Simulation summary

Y2ZrIr2 [Immm] was studied in r²SCAN, where its EFG V$_{zz}$ (Y) equals 4.48 ×10²¹ V/m², its yttrium electric field gradient (EFG) asymmetry parameter equals 0.85, its EFG V$_{zz}$ (Zr) equals 14.1 ×10²¹ V/m², its zirconium electric field gradient (EFG) asymmetry parameter equals 0.66, its size of the Zr NMR quadrupolar coupling C$_{Q}$ equals 60.1 MHz and its highest pure quadrupole resonance frequency of zirconium equals 16.8 MHz.

Within r²SCAN, BaGeOF$_{4}$ [Pbcm] is found to have an EFG V$_{zz}$ (Ba) of -5.84 ×10²¹ V/m², a barium electric field gradient (EFG) asymmetry parameter of 0.64, a size of the Ba NMR quadrupolar coupling C$_{Q}$ of 33.3 MHz, a highest pure quadrupole resonance frequency of barium of 17.8 MHz, an EFG V$_{zz}$ (Ge) of 5.31 ×10²¹ V/m² and a germanium electric field gradient (EFG) asymmetry parameter of 0.60.

NiRh$_{2}$B [Pnma] was studied in r²SCAN, where its EFG V$_{zz}$ (B) equals -0.25 ×10²¹ V/m², its boron electric field gradient (EFG) asymmetry parameter equals 0.55, its size of the B NMR quadrupolar coupling C$_{Q}$ equals 0.247 MHz and its highest pure quadrupole resonance frequency of boron equals 0.130 MHz.

ScMn4Si2 [P42/mnm] was studied in r²SCAN, where its EFG V$_{zz}$ (Sc) equals -1.00 ×10²¹ V/m², its scandium electric field gradient (EFG) asymmetry parameter equals 0.22, its size of the Sc NMR quadrupolar coupling C$_{Q}$ equals 5.31 MHz, its highest pure quadrupole resonance frequency of scandium equals 1.13 MHz, its EFG V$_{zz}$ (Mn) equals -2.74 ×10²¹ V/m² and its manganese electric field gradient (EFG) asymmetry parameter equals 0.62.